Computed values

| Compound | Symmetry | System | Theory | Result | measured |
|---|---|---|---|---|---|
| trigonal AlBN2 | P3m1 | (0001) biaxial strain, ε = -1.6% | HSE06@PBE | calculated energy gap 5.30 eV | - |
| monoclinic N3NbTa5 | Cm | (001) biaxial strain, ε = +1% | PET-MAD-S 1.6 (machine-learned potential) | E(ε) − E(0) 2.442 meV per atom; avg. in-plane stress (+ = tension) 2.827 GPa | - |
| tetragonal Hf3S8Ti | I-42m | - | optB88-vdW | calculated energy gap 0.67 eV | - |
| HfWO4 | P4/mmm | - | PET-MAD-S 1.6 (machine-learned potential) | volume per atom 10.3 A^3/atom | - |
| AuAg | Pm | +0.75% shear strain between [010] and [001] | PBEsol | N(E) within ~0.2 eV of EF 0.258 states/eV per atom; E(ε) − E(0) 0.081 meV per atom; shear stress component 0.198 GPa | - |
| fcc iridium | Fm-3m | - | PBEsol | K0 388 GPa | bulk modulus = 364 GPa |
| monoclinic GeN4Si2 | P2_1/m | shear strain of +3.6% between the [100] and [010] directions | HSE06@PBE | calculated minimum direct energy gap 5.118 eV | - |
| BiSbTe3 | - | sheet | PBEsol | ionization potential (IP) 5.14 eV | - |